First-principles data

We ran ωB97X-V on the reactant complex of the gas-phase ligand exchange WH3(O)Cl + AlH3 → WH4(O) + AlH2Cl (singlet) and found that its W–Al bond length (additional bond between the reactants) is 2.83 Å, its MBO of the extra W–Al bond between the two reactants is 0.23, its O–Al bond length (additional bond between the reactants) is 1.90 Å, its MBO of the extra O–Al bond between the two reactants is 0.60 and its sum of Hirshfeld charges on the atoms of the first reactant is 0.01 e.